DFT results

DFT-r2SCAN run on Ba2Au2Al6Ge3 in I4mm, no. 107 finished: imaginary part of the dielectric constant due to interband transitions at 3 eV = 22, imaginary part of the dielectric constant due to interband transitions at 5 eV = 7.1
DFT-r2SCAN run on Pt3CuZn4 in I4/mmm, no. 139 finished: imaginary part of the dielectric constant due to interband transitions at 3 eV = 8.4, imaginary part of the dielectric constant due to interband transitions at 5 eV = 7.4
DFT-r2SCAN run on SrRuIrGe2 in I-4m2, no. 119 finished: imaginary part of the dielectric constant due to interband transitions at 3 eV = 12, imaginary part of the dielectric constant due to interband transitions at 5 eV = 6.4
DFT-r2SCAN run on Zr2ZnP in P21/m, no. 11 finished: imaginary part of the dielectric constant due to interband transitions at 3 eV = 13, imaginary part of the dielectric constant due to interband transitions at 5 eV = 8.3
r2SCAN+rVV10 run on Ba2Au3InBi4 in P-4m2, no. 115 finished: imaginary part of the dielectric constant due to interband transitions at 3 eV = 14, imaginary part of the dielectric constant due to interband transitions at 5 eV = 6.6
DFT-r2SCAN run on HfPdZn11 in C2/m, no. 12 finished: imaginary part of the dielectric constant due to interband transitions at 0.5 eV = 80, imaginary part of the dielectric constant due to interband transitions at 0.75 eV = 68, imaginary part of the dielectric constant due to interband transitions at 1 eV = 45, imaginary part of the dielectric constant due to interband transitions at 1.25 eV = 31, imaginary part of the dielectric constant due to interband transitions at 1.5 eV = 24, imaginary part of the dielectric constant due to interband transitions at 2 eV = 21
DFT-r2SCAN run on Nb4ZnGeC2 in P-6m2, no. 187 finished: imaginary part of the dielectric constant due to interband transitions at 0.5 eV = 83, imaginary part of the dielectric constant due to interband transitions at 0.75 eV = 60, imaginary part of the dielectric constant due to interband transitions at 1 eV = 45, imaginary part of the dielectric constant due to interband transitions at 1.25 eV = 34, imaginary part of the dielectric constant due to interband transitions at 1.5 eV = 27, imaginary part of the dielectric constant due to interband transitions at 2 eV = 20
DFT-r2SCAN run on La2Au4SnGe3 in P-4m2, no. 115 finished: imaginary part of the dielectric constant due to interband transitions at 0.5 eV = 50, imaginary part of the dielectric constant due to interband transitions at 0.75 eV = 25, imaginary part of the dielectric constant due to interband transitions at 1 eV = 22, imaginary part of the dielectric constant due to interband transitions at 1.25 eV = 24, imaginary part of the dielectric constant due to interband transitions at 1.5 eV = 27, imaginary part of the dielectric constant due to interband transitions at 2 eV = 21
DFT-r2SCAN run on La2IrZn3Ga4 in P-4m2, no. 115 finished: imaginary part of the dielectric constant due to interband transitions at 0.5 eV = 61, imaginary part of the dielectric constant due to interband transitions at 0.75 eV = 39, imaginary part of the dielectric constant due to interband transitions at 1 eV = 35, imaginary part of the dielectric constant due to interband transitions at 1.25 eV = 27, imaginary part of the dielectric constant due to interband transitions at 1.5 eV = 27, imaginary part of the dielectric constant due to interband transitions at 2 eV = 19
DFT-r2SCAN run on RhIr2Pt in P4mm, no. 99 finished: imaginary part of the dielectric constant due to interband transitions at 3 eV = 15, imaginary part of the dielectric constant due to interband transitions at 5 eV = 4.8
DFT-r2SCAN run on V4MoMn in P4/mmm, no. 123 finished: imaginary part of the dielectric constant due to interband transitions at 3 eV = 24, imaginary part of the dielectric constant due to interband transitions at 5 eV = 11
DFT-r2SCAN run on Y3ScRu4 in P4/mmm, no. 123 finished: imaginary part of the dielectric constant due to interband transitions at 0.5 eV = 33, imaginary part of the dielectric constant due to interband transitions at 0.75 eV = 13, imaginary part of the dielectric constant due to interband transitions at 1 eV = 6.0, imaginary part of the dielectric constant due to interband transitions at 1.25 eV = 8.0, imaginary part of the dielectric constant due to interband transitions at 1.5 eV = 8.6, imaginary part of the dielectric constant due to interband transitions at 2 eV = 11
DFT-r2SCAN run on TiNb6V in Cmmm, no. 65 finished: imaginary part of the dielectric constant due to interband transitions at 3 eV = 18, imaginary part of the dielectric constant due to interband transitions at 5 eV = 15
r2SCAN+rVV10 run on Cs2Ag2Cl5 in P4/mmm, no. 123 finished: imaginary part of the dielectric constant due to interband transitions at 3 eV = 0.03, imaginary part of the dielectric constant due to interband transitions at 5 eV = 1.2
DFT-r2SCAN run on Co3RuIr4 in P4/mmm finished: imaginary part of the dielectric constant due to interband transitions at 3 eV = 16, imaginary part of the dielectric constant due to interband transitions at 5 eV = 6.9
DFT-r2SCAN run on Sr2AuGa in P21/m, no. 11 finished: imaginary part of the dielectric constant due to interband transitions at 0.5 eV = 61, imaginary part of the dielectric constant due to interband transitions at 0.75 eV = 53, imaginary part of the dielectric constant due to interband transitions at 1 eV = 22, imaginary part of the dielectric constant due to interband transitions at 1.25 eV = 14, imaginary part of the dielectric constant due to interband transitions at 1.5 eV = 12, imaginary part of the dielectric constant due to interband transitions at 2 eV = 8.2
DFT-r2SCAN run on V3CAs in Cmcm, no. 63 finished: imaginary part of the dielectric constant due to interband transitions at 0.5 eV = 63, imaginary part of the dielectric constant due to interband transitions at 0.75 eV = 59, imaginary part of the dielectric constant due to interband transitions at 1 eV = 46, imaginary part of the dielectric constant due to interband transitions at 1.25 eV = 29, imaginary part of the dielectric constant due to interband transitions at 1.5 eV = 30, imaginary part of the dielectric constant due to interband transitions at 2 eV = 24
DFT-r2SCAN run on ScIr2Ga in P4/mmm finished: imaginary part of the dielectric constant due to interband transitions at 3 eV = 18, imaginary part of the dielectric constant due to interband transitions at 5 eV = 15
DFT-r2SCAN run on YSc3Al8 in R3m, no. 160 finished: imaginary part of the dielectric constant due to interband transitions at 3 eV = 14, imaginary part of the dielectric constant due to interband transitions at 5 eV = 9.0
DFT-r2SCAN run on Lu2CoB6 in Pbam finished: imaginary part of the dielectric constant due to interband transitions at 3 eV = 12, imaginary part of the dielectric constant due to interband transitions at 5 eV = 7.7
DFT-r2SCAN run on Mg2CoB6 in Pbam finished: imaginary part of the dielectric constant due to interband transitions at 0.5 eV = 8.4, imaginary part of the dielectric constant due to interband transitions at 0.75 eV = 10, imaginary part of the dielectric constant due to interband transitions at 1 eV = 9.8, imaginary part of the dielectric constant due to interband transitions at 1.25 eV = 11, imaginary part of the dielectric constant due to interband transitions at 1.5 eV = 15, imaginary part of the dielectric constant due to interband transitions at 2 eV = 13
DFT-r2SCAN run on Ac3AgHg2 in Cmmm, no. 65 finished: imaginary part of the dielectric constant due to interband transitions at 3 eV = 7.9, imaginary part of the dielectric constant due to interband transitions at 5 eV = 3.3
DFT-r2SCAN run on Ag5Zn2In2 in P-1, no. 2 finished: imaginary part of the dielectric constant due to interband transitions at 0.5 eV = 129, imaginary part of the dielectric constant due to interband transitions at 0.75 eV = 82, imaginary part of the dielectric constant due to interband transitions at 1 eV = 51, imaginary part of the dielectric constant due to interband transitions at 1.25 eV = 37, imaginary part of the dielectric constant due to interband transitions at 1.5 eV = 28, imaginary part of the dielectric constant due to interband transitions at 2 eV = 16
DFT-r2SCAN run on HfIrPdGa in I-4m2 finished: imaginary part of the dielectric constant due to interband transitions at 3 eV = 18, imaginary part of the dielectric constant due to interband transitions at 5 eV = 13
DFT-r2SCAN run on WPd2Ag in P4/mmm finished: imaginary part of the dielectric constant due to interband transitions at 3 eV = 20, imaginary part of the dielectric constant due to interband transitions at 5 eV = 8.4
DFT-r2SCAN run on Sc3IrAl3Ge2 in P-62m, no. 189 finished: imaginary part of the dielectric constant due to interband transitions at 3 eV = 18, imaginary part of the dielectric constant due to interband transitions at 5 eV = 10
DFT-r2SCAN run on Ca8Pt2Sb in C2/m, no. 12 finished: imaginary part of the dielectric constant due to interband transitions at 0.5 eV = 36, imaginary part of the dielectric constant due to interband transitions at 0.75 eV = 36, imaginary part of the dielectric constant due to interband transitions at 1 eV = 27, imaginary part of the dielectric constant due to interband transitions at 1.25 eV = 22, imaginary part of the dielectric constant due to interband transitions at 1.5 eV = 18, imaginary part of the dielectric constant due to interband transitions at 2 eV = 9.6
DFT-r2SCAN run on Mg2Cu6P5 in I4/mmm finished: imaginary part of the dielectric constant due to interband transitions at 0.5 eV = 20, imaginary part of the dielectric constant due to interband transitions at 0.75 eV = 9.5, imaginary part of the dielectric constant due to interband transitions at 1 eV = 5.5, imaginary part of the dielectric constant due to interband transitions at 1.25 eV = 4.3, imaginary part of the dielectric constant due to interband transitions at 1.5 eV = 5.3, imaginary part of the dielectric constant due to interband transitions at 2 eV = 14
DFT-r2SCAN run on TiNb5Rh6 in Immm, no. 71 finished: imaginary part of the dielectric constant due to interband transitions at 3 eV = 23, imaginary part of the dielectric constant due to interband transitions at 5 eV = 14
DFT-r2SCAN run on V3Sn in Cmcm, no. 63 finished: imaginary part of the dielectric constant due to interband transitions at 3 eV = 19, imaginary part of the dielectric constant due to interband transitions at 5 eV = 8.5
DFT-r2SCAN run on Au8Sn2Bi in C2/m, no. 12 finished: imaginary part of the dielectric constant due to interband transitions at 3 eV = 9.4, imaginary part of the dielectric constant due to interband transitions at 5 eV = 5.2
DFT-r2SCAN run on MgAg2Ga in P4/mmm, no. 123 finished: imaginary part of the dielectric constant due to interband transitions at 3 eV = 11, imaginary part of the dielectric constant due to interband transitions at 5 eV = 2.5